Relaxed structures from a DFT study of a free-standing (100) film of 6 cation layers cut from non-polar orthorhombic (Pbcn) Hf0.5Zr0.5O2; indexed on a 4.9 × 5.7 × 5.2 Å cell, Hf and Zr in alternate planes, with 1 × (O replaced by NH) on each face per 30 Å² cell

They can include metastable forms, forms that only their symmetry keeps from distorting, and reference structures, such as a clean host or a free molecule. Many lattices were held, and may come from another functional. Learned potentials proposed many of the starting structures, and made any amorphous part.

A film (2 H, 6 Hf, 2 N, 22 O and 6 Zr atoms), relaxed in r2SCAN+rVV10:
38
Lattice="5.2088 0 0 0 5.6945 0 0 0 31" pbc="T T F"
H 4.483 1.948 6.987
O 4.528 2.128 7.928
O 2.331 0.06 8.319
Zr 3.532 1.33 9.454
Hf 1.36 4.674 9.577
O 4.698 5.215 10.134
N 2.405 3.032 10.288
O 4.907 2.313 10.693
O 2.19 0.199 10.901
Zr 3.84 3.959 11.66
Hf 1.288 1.872 11.85
O 0.461 3.59 12.762
O 3.023 2.318 12.887
O 0.4 0.635 13.182
O 3.074 5.049 13.252
Zr 3.896 1.083 14.283
Hf 1.307 4.696 14.266
O 2.211 0.596 15.398
O 4.881 5.186 15.45
O 4.881 2.338 15.552
O 2.211 3.443 15.604
Hf 1.308 1.849 16.736
Zr 3.896 3.93 16.72
O 3.075 2.202 17.75
O 0.401 3.482 17.821
O 3.024 5.165 18.115
O 0.462 0.743 18.24
Hf 1.289 4.719 19.152
Zr 3.841 1.112 19.342
O 2.191 3.046 20.101
O 4.908 5.16 20.309
N 2.406 0.185 20.714
O 4.7 2.367 20.868
Hf 1.362 1.827 21.426
Zr 3.534 4.177 21.549
O 2.333 2.907 22.683
O 4.534 4.976 23.072
H 4.489 4.797 24.013

A film (2 H, 6 Hf, 2 N, 22 O and 6 Zr atoms), relaxed in r2SCAN+rVV10:
38
Lattice="5.2088 0 0 0 5.6945 0 0 0 30.8" pbc="T T F"
H 4.493 1.924 7.013
O 4.547 2.108 7.952
O 2.356 0.045 8.349
Zr 3.559 1.316 9.484
Hf 1.383 4.661 9.605
O 4.723 5.205 10.166
N 2.43 3.021 10.319
O 4.935 2.306 10.716
O 2.212 0.187 10.928
Zr 3.862 3.947 11.691
Hf 1.314 1.861 11.876
O 0.479 3.571 12.796
O 3.044 2.307 12.919
O 0.422 0.623 13.206
O 3.092 5.037 13.276
Zr 3.926 1.071 14.313
Hf 1.323 4.687 14.288
O 2.228 0.596 15.414
O 4.887 5.15 15.459
O 4.869 2.306 15.62
O 2.202 3.447 15.656
Hf 1.336 1.836 16.75
Zr 3.881 3.959 16.783
O 3.005 2.274 17.871
O 0.337 3.384 17.951
O 0.404 0.638 18.123
O 2.979 5.167 18.099
Hf 1.24 4.712 19.158
Zr 4.056 1.242 19.334
O 2.379 0.526 20.352
O 2.214 3.395 20.367
O 4.849 5.156 20.388
O 4.908 2.173 20.94
Hf 1.552 1.804 21.715
Zr 3.248 4.508 21.722
N 2.027 0.095 22.799
O 2.65 3.01 22.843
H 1.912 5.579 23.787

A film (2 H, 6 Hf, 2 N, 22 O and 6 Zr atoms), relaxed in r2SCAN+rVV10:
38
Lattice="5.2088 0 0 0 5.6945 0 0 0 30.7" pbc="T T F"
H 4.482 1.928 6.986
O 4.53 2.107 7.926
O 2.338 0.036 8.315
Zr 3.535 1.308 9.452
Hf 1.365 4.652 9.572
O 4.702 5.191 10.132
N 2.41 3.011 10.287
O 4.913 2.289 10.69
O 2.19 0.18 10.894
Zr 3.846 3.933 11.657
Hf 1.293 1.849 11.85
O 0.463 3.562 12.768
O 3.028 2.294 12.885
O 0.407 0.614 13.184
O 3.073 5.03 13.239
Zr 3.897 1.05 14.275
Hf 1.317 4.669 14.268
O 2.211 0.575 15.397
O 4.863 5.126 15.42
O 4.854 2.286 15.589
O 2.214 3.416 15.606
Hf 1.303 1.822 16.737
Zr 3.91 3.903 16.733
O 3.015 2.217 17.816
O 0.404 3.433 17.862
O 0.405 0.6 18.107
O 2.981 5.105 18.098
Zr 3.888 1.01 19.222
Hf 1.276 4.691 19.215
O 4.826 5.107 20.338
O 2.24 0.504 20.427
O 2.275 3.358 20.406
O 4.864 2.239 20.57
Hf 1.484 2.022 21.611
Zr 4.086 3.685 21.736
O 2.975 2.357 22.783
N 0.46 3.522 22.869
H 1.016 3.547 23.714

A film (2 H, 6 Hf, 2 N, 22 O and 6 Zr atoms), relaxed in r2SCAN+rVV10:
38
Lattice="5.2088 0 0 0 5.6945 0 0 0 30.5" pbc="T T F"
H 1.91 2.73 6.995
O 2.655 0.163 7.936
N 2.029 2.943 7.982
Zr 3.253 1.662 9.056
Hf 1.555 4.653 9.066
O 4.912 5.019 9.841
O 2.218 0.551 10.41
O 4.852 2.309 10.394
O 2.382 3.376 10.43
Zr 4.058 4.09 11.449
Hf 1.248 1.869 11.621
O 2.98 2.328 12.688
O 0.403 3.478 12.665
O 0.342 0.537 12.825
O 3.006 5.126 12.903
Zr 3.897 1.117 13.998
Hf 1.336 4.688 14.025
O 2.204 0.615 15.111
O 4.862 5.139 15.143
O 4.862 2.292 15.358
O 2.204 3.463 15.39
Hf 1.336 1.841 16.476
Zr 3.897 3.965 16.502
O 3.006 2.279 17.597
O 0.342 3.384 17.676
O 0.403 0.631 17.836
O 2.98 5.174 17.813
Hf 1.248 4.715 18.88
Zr 4.058 1.243 19.052
O 2.382 0.528 20.071
O 2.218 3.397 20.09
O 4.852 5.156 20.107
O 4.913 2.172 20.66
Hf 1.556 1.805 21.435
Zr 3.253 4.507 21.444
N 2.028 0.094 22.518
O 2.656 3.009 22.565
H 1.909 5.574 23.505

A film (2 H, 6 Hf, 2 N, 22 O and 6 Zr atoms), relaxed in r2SCAN+rVV10:
38
Lattice="5.2088 0 0 0 5.6945 0 0 0 30.5" pbc="T T F"
H 1.905 2.727 7.016
O 2.647 0.157 7.96
N 2.021 2.938 8.004
Zr 3.243 1.656 9.08
Hf 1.548 4.647 9.089
O 4.905 5.012 9.866
O 2.209 0.545 10.433
O 4.844 2.303 10.416
O 2.374 3.369 10.453
Zr 4.053 4.082 11.471
Hf 1.234 1.857 11.646
O 2.973 2.314 12.704
O 0.395 3.47 12.69
O 0.329 0.528 12.85
O 2.993 5.118 12.925
Zr 3.871 1.099 14.014
Hf 1.333 4.673 14.058
O 2.19 0.6 15.144
O 4.844 5.121 15.159
O 4.851 2.276 15.378
O 2.219 3.436 15.394
Hf 1.306 1.832 16.517
Zr 3.928 3.913 16.505
O 3.02 2.225 17.593
O 0.413 3.44 17.639
O 0.41 0.6 17.875
O 2.986 5.116 17.866
Zr 3.895 1.017 18.992
Hf 1.288 4.698 18.99
O 4.835 5.114 20.109
O 2.25 0.509 20.202
O 2.285 3.362 20.177
O 4.874 2.244 20.343
Hf 1.493 2.028 21.385
Zr 4.096 3.692 21.507
O 2.983 2.368 22.557
N 0.469 3.527 22.64
H 1.027 3.556 23.484

A film (2 H, 6 Hf, 2 N, 22 O and 6 Zr atoms), relaxed in r2SCAN+rVV10:
38
Lattice="5.2088 0 0 0 5.6945 0 0 0 30.5" pbc="T T F"
H 1.907 2.731 7.016
O 2.65 0.161 7.96
N 2.023 2.942 8.004
Zr 3.244 1.661 9.08
Hf 1.55 4.651 9.09
O 4.907 5.016 9.867
O 2.209 0.55 10.433
O 4.845 2.306 10.418
O 2.375 3.374 10.454
Zr 4.054 4.085 11.471
Hf 1.235 1.861 11.647
O 2.974 2.318 12.705
O 0.396 3.474 12.691
O 0.331 0.534 12.854
O 2.993 5.123 12.923
Zr 3.87 1.101 14.015
Hf 1.336 4.675 14.059
O 2.194 0.598 15.154
O 4.842 5.118 15.151
O 4.846 2.272 15.386
O 2.222 3.433 15.391
Hf 1.302 1.834 16.522
Zr 3.931 3.917 16.502
O 3.008 2.237 17.608
O 0.418 3.447 17.632
O 0.398 0.576 17.854
O 2.995 5.092 17.888
Zr 3.893 1.033 18.993
Hf 1.287 4.71 18.992
O 2.217 0.567 20.134
O 4.889 2.316 20.239
O 4.865 5.168 20.173
O 2.269 3.435 20.292
Hf 1.478 2.034 21.43
Zr 4.089 3.708 21.466
N 3.034 2.172 22.62
O 0.392 3.334 22.564
H 3.553 2.087 23.484

A film (2 H, 6 Hf, 2 N, 22 O and 6 Zr atoms), relaxed in r2SCAN+rVV10:
38
Lattice="5.2088 0 0 0 5.6945 0 0 0 31.1" pbc="T T F"
H 0.545 3.614 7.015
O 0.519 3.497 7.964
O 2.534 0.083 8.406
Hf 1.397 4.498 9.426
Zr 3.553 1.196 9.721
O 4.895 5.259 10.301
N 2.534 3.014 10.362
O 5.062 2.368 10.633
O 2.349 0.208 10.97
Zr 3.93 3.974 11.71
Hf 1.348 1.859 11.899
O 0.521 3.533 12.846
O 3.114 2.284 12.914
O 0.468 0.601 13.213
O 3.147 5.018 13.315
Zr 3.968 1.067 14.331
Hf 1.377 4.672 14.317
O 2.282 0.579 15.442
O 4.953 5.168 15.5
O 4.953 2.32 15.602
O 2.281 3.426 15.659
Hf 1.376 1.825 16.785
Zr 3.968 3.914 16.77
O 3.146 2.171 17.786
O 0.467 3.448 17.888
O 3.113 5.131 18.186
O 0.52 0.685 18.256
Hf 1.347 4.706 19.203
Zr 3.93 1.127 19.391
O 2.348 3.056 20.132
O 5.061 5.215 20.467
N 2.533 0.167 20.739
O 4.893 2.411 20.801
Zr 3.552 4.043 21.381
Hf 1.396 1.65 21.675
O 2.532 2.93 22.696
O 0.518 0.648 23.136
H 0.542 0.766 24.085

A film (2 H, 6 Hf, 2 N, 22 O and 6 Zr atoms), relaxed in r2SCAN+rVV10:
38
Lattice="5.2088 0 0 0 5.6945 0 0 0 31" pbc="T T F"
H 0.537 3.577 6.976
O 0.511 3.459 7.925
O 2.524 0.052 8.364
Hf 1.388 4.467 9.384
Zr 3.543 1.166 9.678
N 2.525 2.984 10.32
O 4.885 5.229 10.258
O 5.053 2.339 10.592
O 2.34 0.179 10.927
Zr 3.922 3.944 11.668
Hf 1.339 1.83 11.856
O 0.511 3.503 12.805
O 3.105 2.254 12.871
O 0.457 0.57 13.169
O 3.137 4.988 13.274
Zr 3.958 1.037 14.287
Hf 1.368 4.643 14.276
O 2.272 0.551 15.399
O 4.946 5.141 15.461
O 4.942 2.287 15.561
O 2.274 3.391 15.611
Hf 1.37 1.798 16.744
Zr 3.96 3.88 16.725
O 3.137 2.152 17.758
O 0.463 3.432 17.827
O 3.085 5.115 18.121
O 0.523 0.692 18.247
Hf 1.35 4.669 19.159
Zr 3.903 1.061 19.349
O 2.251 2.996 20.108
O 4.971 5.11 20.318
N 2.467 0.134 20.72
O 4.759 2.317 20.875
Hf 1.421 1.776 21.432
Zr 3.593 4.127 21.555
O 2.391 2.856 22.689
O 4.584 4.925 23.084
H 4.532 4.748 24.024

A film (2 H, 6 Hf, 2 N, 22 O and 6 Zr atoms), relaxed in r2SCAN+rVV10:
38
Lattice="5.2088 0 0 0 5.6945 0 0 0 30.1" pbc="T T F"
H 4.965 2.422 7.002
O 5.164 2.178 7.91
O 0.061 4.951 7.892
Zr 4.275 0.463 9.083
Hf 0.96 3.617 9.15
O 2.512 5.107 9.595
O 2.593 2.275 9.75
O 0.083 1.923 10.361
N 5.129 4.807 10.46
Hf 1.539 0.604 11.181
Zr 3.677 3.399 11.224
O 3.002 1.582 12.224
O 2.259 4.492 12.188
O 0.431 0.481 12.901
O 4.888 3.282 12.905
Zr 4.182 1.46 13.929
Hf 1.092 4.335 13.902
O 2.571 3.061 14.74
O 2.652 0.194 14.755
O 0.068 2.661 15.313
O 5.195 5.502 15.285
Hf 1.565 1.4 16.121
Zr 3.665 4.25 16.142
O 2.965 2.426 17.161
O 2.254 5.306 17.178
O 0.348 1.232 17.779
O 4.87 4.078 17.837
Hf 1.016 5.17 18.84
Zr 4.184 2.263 18.856
O 2.598 1.048 19.637
O 2.507 3.88 19.576
O 5.116 0.618 20.221
O 0.002 3.429 20.347
Hf 1.661 2.272 21.013
Zr 3.47 5.059 21.025
N 2.261 0.592 22.129
O 2.789 3.474 22.065
H 2.063 0.354 23.098
